At the DFT-r2SCAN level, CoPt4Ni(110) surface [P4/mmm] (7.7 Å film) shows a mean nearest-neighbor separation of 2.573 Å, a vertical distance between the film's topmost and bottommost nuclei of 5.733 Å and a minimum nearest-neighbour distance of 2.546 Å.
According to DFT-r2SCAN, the (110) surface of HfAs [Cmcm] (10.0 Å film) has a mean nearest-neighbor separation of 2.637 Å, a vertical distance between the film's topmost and bottommost nuclei of 10.02 Å and a minimum nearest-neighbour distance of 2.567 Å.